Calculated properties

According to HSE06@PBE, GaAl5Sb5As in Pm, No. 6 has a calculated band gap of 1.03 eV.
At the PBEsol level, the (11-20) surface of ScZnInO4 in R3m (5.2 Å film) (remark: doubtful: it includes the strain energy of another functional's geometry) shows a specific surface energy of 1.29 J/m2.